Calculated properties

formula  system  method  remark  mean fluorine–aluminum ICOHP for added fluorine that is 2-fold coordinated by aluminum and sits over 0.6 Å below at least one of those atoms [eV]  average ICOBI-derived bond order between added F and its bonded Al neighbors (2 in all, at least one more than 0.6 Å above it)
AlN(0001) slab with F at three per four uppermost Al atoms, after 3.0 N per nm² were each swapped for 3 F  A = 1.00 nm² per surface cell  r2SCAN+rVV10  a rebuilt layer, which a real surface needn't reach; from a provisional projection; the polar slab has an unscreened field  -4.93  0.36